DFT results

amorphous indium-zinc oxide (1:1 In:Zn), Zn atom (bonded to 3 O; to 4 O without the defect; 1.60 Å from the defect) at an O vacancy with one H 3.4 Å away (charge -1; as H on metal; the missing O was bonded to 3 In and 1 Zn; the metals nearest to the vacant site are Zn at 1.6 Å, In at 1.9 Å, In at 1.9 Å, In at 2.8 Å and In at 3.4 Å) by HSE06 on r2SCAN geometries (remark: such values missed their lab check; a learned potential made the glass; it may ionize in a larger cell; metals trap two of the electrons, and in HSE06 such forms are almost never as stable as charge +1) -> quadrupole coupling C_Q of ⁶⁷Zn -16.9 MHz
amorphous In-Ga-Zn oxide (In:Ga:Zn = 1:4:1), Zn atom (bonded to 4 O; 2.63 Å from the defect) at an O vacancy holding two H (charge +2; as one H on metal and a hydroxyl; the missing O was bonded to 3 Ga and 1 Zn; nearest metals Ga at 1.8 Å, Ga at 2.0 Å, Ga at 2.4 Å, Zn at 2.7 Å and Ga at 3.5 Å) by LAK on r2SCAN geometries (remark: such values missed their lab check; a learned potential made the glass) -> quadrupole coupling C_Q of ⁶⁷Zn -22.9 MHz